With HSE06 hybrid DFT, we obtain for the lanthanum-hydrogen pair (La_Hf–H_i) in monoclinic hafnium dioxide [P2_1/c, #14] (charge -1, spin 1/2, about C1 symmetry, nucleus: H with 1 O at 0.98 Å, 1 Hf at 2.37 Å and 1 La at 2.83 Å, part of the defect, 2.37 Å from the atom with the most spin) (remark: this charge is never the stable one) a ¹H HFC Axx (principal value of smallest magnitude) of 3.80 MHz, a ¹H principal hyperfine coupling constant (intermediate in magnitude) of 4.90 MHz and a ¹H HFC Azz (principal value of largest magnitude) of 11.0 MHz.
With r2SCAN+rVV10, we obtain for monoclinic (P21/c) ZrO2 with Ge on 6.25% of the cation sites (clamped to the polar phase's (111) plane at +3% biaxial strain, in its own lowest orientation, one quasi-random Zr30Ge2O64 cell) a mean BEC of Ge of 4.49 e, a mean BEC of Zr of 5.31 e and a mean BEC of O of -2.63 e.
With scalar-relativistic PBE0, we obtain for the isolated neutral S–In diatomic system (lowest-energy state found, with respect to the isolated atoms) (remark: not checked against measurements; the basis may hold a barely bound electron too tightly) an interaction energy at a separation of 0.45 Å of 1936.9 eV.
Calculations on the phosphorus-sulfur pair (P_Si–S_O) in low quartz (silicon dioxide) (charge -1, C1 symmetry, local vibrational mode: the highest of 2 found about its light atoms, mostly of atoms other than the defect's P, in a phonon gap) with RPBE at r2SCAN's lattice (remark: its lab check passed, but had no case like this; further local modes may be missing) yield a mode frequency (harmonic) of 922 cm-1.